Simulation summary

formula  symmetry  case  theory  remark  result
C dangling bond (backed by three Si) with added H near the interface of nitrided SiO2 on the polar faces of 4H-SiC  -  1.0 Å into the 4H-SiC from interface 2, the C face, (000-1), of 4H-SiC against nitrided SiO2  hybrid DFT (HSE06)  one site in one model  net spin moment (charge state 0) 0.00 μB
Sc-substituted m-phase ZrO2 (P21/c) with a Sc cation fraction of 6.25% and a compensating O-vacancy fraction of 1.56%  -  in-plane lattice fixed to the polar phase's (111) plane at -1% biaxial strain, most stable orientation of this phase, one Zr30Sc2O63 special quasirandom structure  r²SCAN+rVV10  the monoclinic phase is strongly distorted  volume per cation site 35.02 Å³; mean in-plane stress (positive if tensile) 0.7 GPa
gaseous AlOBr  -  name: bromooxoaluminium  ωB97M-V//ωB97X-D3(BJ)  -  change in the cation's energy on relaxing from the neutral's geometry -0.27 eV; change in the anion's energy on relaxing from the neutral's geometry -0.67 eV
bare (0001) face of ruthenium  -  reaction Hf(NEtMe)4 → Hf(NEtMe)3* + NEtMe* (Hf(NEtMe)4 = tetrakis(ethylmethylamido)hafnium) at a full inhibitor layer of (dimethylamino)trimethylsilane (bound by SiMe3(NMe2) → SiC5H14N* + ½ H2; 1.9 per nm²), lateral cell area: 1.57 nm²  r²SCAN+rVV10  not checked against measurements; from a constrained structure, not a true saddle; the inhibitors move aside, over an unknown barrier  transition-state energy (relative to the separated reactants) 1.74 eV; activation barrier (from the adsorbed state) 2.45 eV; shift of the transition-state energy by the inhibitor (inhibited less uninhibited surface, each at its best site) 4.83 eV
surface reaction CH3C_ads → CH3_ads + C_ads over Mo(321)  -  -  r²SCAN+rVV10//rev-vdW-DF2  the same calculation in rev-vdW-DF2 missed its lab check  activation barrier from the adsorbed reactant 1.18 eV
the gas-phase dissociation Cp → C5H4 (SMILES [C]1C=CC=C1) + H  -  parent molecule: cyclopentadienyl radical  PBE0-D3(BJ)//ωB97X-D3(BJ)  not checked against measurements  bond dissociation energy at 0 K 4.70 eV
adsorbate-free Ir (111) facet  -  C atom (bonded to H and 2 C, and to Ir of the surface; C-C 1.49 to 1.52 Å, C-surface Ir 2.19 Å) of intact adsorbed RuCp2, adsorbed at an areal density of 0.98/nm²  r²SCAN on r²SCAN+rVV10 geometries  partly dissociated, with a bond stretched by over 18%; at best metastable, as a reacted form is lower  Bader charge of C (ground state) -0.13 e; Bader charge of C (with the core hole, counting its charge) -1.06 e; adsorbate's gain of Bader electrons with the core hole (which overstates the charge transfer) 0.92
Ni2Al3  P-3m1  aluminum atoms randomly occupying nickel lattice sites, concentration 30% on the nickel sublattice, 12.0 per 100 sites overall  DFT (PBEsol)  many defects may have changed form on relaxing  root-mean-square displacement of the atoms from their lattice sites 0.34 Å; largest principal strain against the perfect crystal at equal volume (in any cell, uncertain by up to 2 points) 0.7 %
unsupported 6-cation-layer HfO2 (100) slab cleaved from the antipolar Pbca phase  -  orientation given for a 10.0 × 5.2 × 5.0 Å bulk cell, top and bottom each with 1 × (O exchanged for 2 Cl) per 26 Å²  r²SCAN on r²SCAN+rVV10 geometries  not checked against measurements  surface energy (mean of both faces, relative to the crystal and free HCl and H2O at 0 K) 1.3 J/m²; energy relative to the bulk monoclinic (P21/c) phase and free HCl and H2O at 0 K 393.3 meV per cation; energy of the crystal that it was cut from relative to the bulk monoclinic (P21/c) phase 44.1 meV per cation; energy change from the bare film (per O replaced by 2 Cl, taking up HCl and giving off H2O, negative if favorable) -1.371 eV; magnitude of the difference between its faces' vacuum levels 0.00 eV
gaseous CoH2F  -  name: fluorodihydridocobalt  r²SCAN-D4//ωB97X-D3(BJ)  not checked against measurements; a ground state's spin is unsure; a species has a lower, rearranged form; a structure keeps a stray imaginary mode  adiabatic electron affinity 2.87 eV
face-centered cubic Cu(111) coated with a thin melt-quenched Al2O3 film  -  51×10¹⁴ atoms/cm² in the layer, 2-sample average, 89 Å² lateral cell  r²SCAN + Boltzmann transport  this method missed its lab check; a learned potential made the layer  diffuseness 1 - p of electron scattering (share of drift momentum lost, 0 if specular) 0.646; added resistivity times thickness per surface of a thick film 7.54 μΩ cm nm
Ga dangling bond with two Sb and one O back-bond near the Al2O3/Ga-terminated GaSb(001) interface  -  0.2 Å into the GaSb from interface 1, the upper cation-terminated (001) face of GaSb against Al2O3, total charge 0, reaction: Ga• + H2 → Ga-H + H  LC-ωPBE  one path at one site in one model; the released atom ends up bonded, not free; not checked against measurements  energy of the initial state relative to the neutral dangling bond alone and H2 in the gas 0.24 eV; energy of the transition state relative to the neutral dangling bond alone and H2 in the gas 1.95 eV; reaction energy from separated reactants to separated products 1.31 eV
zinc-blende Ge0.5Si0.5  -  Mn atom occupying a Ge lattice site, ordered configuration, charge state 0, spin S = 3/2  HSE06 (partly with r²SCAN force constants) + T-matrix and Boltzmann transport  the same calculation in r2SCAN missed its lab check; leaves out scattering by the defect's spin or reorientation; rough, as its electronic state depends on the k-points; the real, disordered material conducts heat much less well  lattice thermal conductivity at 300 K (1e17 defects/cm³) 130 W/(m K); lattice thermal conductivity at 300 K (1e18 defects/cm³) 114 W/(m K); lattice thermal conductivity at 300 K (1e19 defects/cm³) 74.9 W/(m K); lattice thermal conductivity at 300 K (1e20 defects/cm³) 31.4 W/(m K); lattice thermal conductivity at 300 K (1e21 defects/cm³) 9.68 W/(m K)
fourth transition state in the aqueous cleavage of the Si-O bond of Si(OSiH3)2(OH)-OH (a cluster model of SiO2) by HF with H3O⁺  -  3 further explicit waters, etchant at 1 mol/L, its parts already together, associative path; at this point: H transfer  B3LYP-D4/C-PCM  -  Si-O distance (bond to the leaving group) 1.724 Å; magnitude of the imaginary frequency 461 cm-1
C2/m β-Ga2O3 with 2.78% H-for-O substitution (1.6×10²¹ dopants per cm³)  -  charge-neutral periodic doping, site bonded to 3 gallium atoms (1 tetrahedral), cell fixed to the undoped r2SCAN lattice, dopant site symmetry m, no spin-orbit interaction  DFT (r2SCAN)  not checked against measurements; another form is close in energy, and other methods may prefer it  number of free electrons per dopant 1
a-Al2O3 slab with 7.2 surface OH per nm²  -  reaction O-H* + Ru(EtCp)2 → O-Ru(EtCp)* + EtCpH (Ru(EtCp)2 = bis(ethylcyclopentadienyl)ruthenium) at a full inhibitor layer of acetylacetone (enol) (bound by Hacac + OH* → C5H7O2* + H2O; 3.6 per nm²), less one molecule per cell,, supercell area 1.11 nm², p_gas = 10 Pa  transition-state theory on HSE06-D3(BJ)//r²SCAN+rVV10  not checked against measurements; an unconfirmed saddle; one patch of a glass that a learned potential made; the separated products may be too high; the slab has a lower form; with estimated vibrations  log10 of the net rate per site in s⁻¹, ignoring competing reactions (150 °C) -31.6; log10 of the net rate per site in s⁻¹, ignoring competing reactions (250 °C) -26.0; log10 of the net rate per site in s⁻¹, ignoring competing reactions (350 °C) -22.2
free-standing rs-MgO(100) (bulk space group Fm-3m, thickness of 8 cation layers)  -  (2×2) surface cell of 35 Å², 2 HF adsorbed per side  r²SCAN+rVV10  not checked against measurements  spacing between cation layers 1 and 2 (counted from the surface, mean of both faces) 2.173 Å; spacing between cation layers 2 and 3 (counted from the surface, mean of both faces) 2.088 Å; spacing between cation layers 3 and 4 (counted from the surface, mean of both faces) 2.096 Å; spacing between cation layers 4 and 5 (counted from the surface, mean of both faces) 2.094 Å
the reaction cyclo[CH2CHCHCHCHCH]* → C6H6* + H* on Si-terminated Mo5Si3(110)  -  -  optB88-vdW//rev-vdW-DF2  not checked against measurements  reaction energy (each species adsorbed separately) -0.06 eV
In3 cluster adsorbed on monolayer MoS2  -  prior to any reaction with the substrate  DFT (PBEsol)  the same calculation in r2SCAN+rVV10 missed its lab check; the heaped form may be barely stable, or a saddle  energy of the heaped or upright form less the flat-lying form 0.46 eV
OH⁻-mediated Ga–As bond scission in the GaAs model cluster Ga(OH)2(H2O)-AsH2 in water  -  2 more waters included explicitly, 1 mol dm⁻³ etchant, proceeds by hydrolysis  r²SCAN-D4/SMD//B3LYP-D4  this method missed its lab check; the metal has fewer neighbors than in many solids, so may react far more easily than its film; the metal may hold too few waters; ωB97M-V's barriers on metals are below measured ones  Gibbs energy barrier at 25 °C (largest rise from the reactants or any minimum reached first) 87.9 kJ/mol; log10 of the Eyring rate per bond in s⁻¹ (25 °C, 1 mol/L of etchant) -2.6
hexagonal SiC (4H, P6₃mc) containing 3.8×10²⁰ Ga atoms/cm³ in place of 0.781% of the Si atoms  -  charge-neutral periodic doping, hexagonal site bonded to 4 carbon atoms, cell fixed to the undoped r2SCAN lattice, dopant site symmetry 3m, no spin-orbit interaction  TASK on r²SCAN geometries  the same calculation in HSE06 missed its lab check; another form is close in energy, and other methods may prefer it  optical effective mass along c (undoped host with as many holes in rigid bands) 1.13 m_e; optical effective mass perpendicular to c (undoped host with as many holes in rigid bands) 1.14 m_e
ferromagnetic Ni(111) slab with one Cl-for-Ni substitution 2.0 Å below the surface  -  -  RPBE on rescaled rev-vdW-DF2 geometries  the same calculation in rev-vdW-DF2 missed its lab check on pure metals  substitution energy (Cl taken from gaseous HCl minus ½ H2, Ni returned to ferromagnetic solid Ni) 3.46 eV; segregation energy (from the like site 4.0 Å deep, negative if this site is favored) -0.02 eV
wurtzite zinc(II) oxide  -  Ag atom occupying a Zn lattice site, total magnetic moment 2 μB for q = +1 and 1 μB for q = 0  DD-r²SCAN  such values missed their lab check  vertical emission energy if radiative (electron capture at charge +1) 2.05 eV; vertical photoionization energy (electron release from charge 0) 3.25 eV; vertical emission energy if radiative (hole capture at charge 0) 0.10 eV; vertical photoionization energy (hole release from charge +1) 1.30 eV
amorphous In-Ga-Zn oxide (In:Ga:Zn = 5:1:6)  -  H atom (neighbours Zn at 1.66 Å (which has 3 O), Zn at 1.72 Å (3 O); nearest O at 2.71 and 2.72 Å) at interstitial H (charge -1; as H on metal; nearest metals Zn at 1.7 Å, Zn at 1.7 Å, Ga at 2.8 Å, Zn at 3.0 Å and In at 3.1 Å)  DFT (r2SCAN)  such values missed their lab check, which had only other elements; a learned potential made the glass; usually not the lowest form at this charge  quadrupole coupling C_Q of ²H 0.059 MHz; field-gradient asymmetry η 0.39
gas-phase reaction WBr4 → WBr3 + Br  -  -  a collision-limit estimate on ωB97M-V//PBE0-D3(BJ) with Lindemann falloff  not checked against measurements  log10 of an upper bound on the rate constant in s⁻¹ (300 °C, in 100 Pa of N2) -10.9
GaN, layered hexagonal, buckling suppressed by constraint, In dopant on 41.7% of cation sites  -  fully relaxed, single Ga28In20N48 SQS  DFT (PBEsol)  not checked against measurements  lattice constant a 3.479 Å; lattice constant c 4.858 Å
shorted capacitor of wurtzite Al0.67Sc0.33N (0001) on Ti-ended TiN(111) and under Ru(0001)  -  8 cation planes thick, ordered alloy with zigzag chains of the rarer cation, rock-salt TiN and hcp Ru strained to fit the film, abrupt single-domain model, polarized away from the top interface, planes counted from the interface that the polarization points away from  r²SCAN+rVV10  not checked against measurements; the bottom electrode is strained by up to 5.6%  out-of-plane polar cation-anion offset in cation plane 1 0.49 Å; out-of-plane polar cation-anion offset in cation plane 2 0.51 Å; out-of-plane polar cation-anion offset in cation plane 3 0.51 Å; out-of-plane polar cation-anion offset in cation plane 4 0.51 Å; out-of-plane polar cation-anion offset in cation plane 5 0.51 Å; out-of-plane polar cation-anion offset in cation plane 6 0.51 Å
clean buckled-dimer Si(100)-p(2×2)  -  reaction MoCl5 → MoCl4* + Cl* (dissociative adsorption), 1.18 nm² slab cell  r²SCAN+rVV10  not checked against measurements; an electron probably moves on adsorption; the surface has already gained unpaired spins  adsorption energy before reaction (negative if bound) -4.56 eV
isolated neutral Li–W diatomic system  -  head-on approach along the lowest potential curve found, at the stated c.m. energy  scalar-relativistic r²SCAN  not checked against measurements; lacks spin-orbit coupling, which matters here  distance of closest approach (at 1 eV) 1.815 Å; distance of closest approach (at 3 eV) 1.616 Å; distance of closest approach (at 10 eV) 1.264 Å; distance of closest approach (at 30 eV) 1.000 Å; distance of closest approach (at 100 eV) 0.742 Å
gas-phase reaction Al(N(CH3)2)2(CH3O) → AlH(N(CH3)2)(CH3O) + CH3NCH2  -  -  ωB97M-V//PBE0-D3(BJ)  this method missed its lab check on main-group barriers  activation enthalpy at 298 K (one step) 177.6 kJ/mol
capacitor stack at 0 V (film: wurtzite AlN (0001), both electrodes: Zr (0001))  -  8 cation planes thick, hcp Zr strained to fit the film, single domain  PBEsol in Quantum ESPRESSO on r²SCAN+rVV10 geometries  not checked against measurements; an electrode reconstructed; an interface reacted  out-of-plane electric field in the film (negative if it opposes the polarization) 2.6 MV/cm
amorphous In-Ga oxide (In:Ga = 1:1)  -  O atom (bonded to 2 In and 1 Ga; 3.29 Å from the defect) at interstitial H (charge -1; as a hydroxyl; nearest metals Ga at 2.5 Å, In at 2.6 Å, In at 2.8 Å, In at 2.9 Å and In at 3.0 Å)  DFT (r2SCAN)  not checked against measurements; a learned potential made the glass; metals trap two of the electrons, and in HSE06 such forms are almost never as stable as charge +1; includes a lasting rearrangement of the glass; without the cell's charged background, about 0.2 eV higher per unit of positive charge; with the core hole its sign may differ  initial-state O 1s binding-energy shift (relative to its element's mean in the defect-free film) -0.81 eV; initial-state O 1s binding-energy shift (relative to the same atom without the defect) 0.00 eV